Computed values

Within r²SCAN, LiHoGe (P-62m, no. 189) is found to have a Ho 5d orbital occupancy per atom of 2.0, an occupied Ho 5d band centre relative to EF of -2.12 eV, a Ge 4s orbital occupancy per atom of 1.4, an occupied Ge 4s band centre relative to EF of -8.10 eV, a Ge 4p orbital occupancy per atom of 3.5 and an occupied Ge 4p band centre relative to EF of -1.79 eV.
PdPt2Ga2 (C2/m, no. 12) was studied in r²SCAN, where its Pd 4d orbital occupancy per atom equals 9.3, its occupied Pd 4d band centre relative to EF equals -3.10 eV, its Pt 5d orbital occupancy per atom equals 9.0, its occupied Pt 5d band centre relative to EF equals -3.61 eV, its Ga 4s orbital occupancy per atom equals 1.1 and its occupied Ga 4s band centre relative to EF equals -7.41 eV.
La2Mn12GaGe11 (Cm) was studied in r²SCAN, where its La 5d orbital occupancy per atom equals 2.6, its occupied La 5d band centre relative to EF equals -3.11 eV, its La 4f orbital occupancy per atom equals 0.2, its occupied La 4f band centre relative to EF equals -2.03 eV, its Mn 3d orbital occupancy per atom equals 5.7 and its occupied Mn 3d band centre relative to EF equals -2.90 eV.
Within r²SCAN, La2Pt3ZnAl4 (P-4m2, no. 115) is found to have a Zn 3d orbital occupancy per atom of 9.9, an occupied Zn 3d band centre relative to EF of -7.52 eV, an Al 3p orbital occupancy per atom of 2.3 and an occupied Al 3p band centre relative to EF of -3.05 eV.